Sn2GeSb6S3Te9 [Cm, monoclinic] was studied in LDA (remark: doubtful: it includes the strain energy of another functional's geometry), where its enthalpy of mixing ΔH_mix from the R3m end members GeSb2STe3 and SnSb2STe3 equals 0.467 meV atom⁻¹.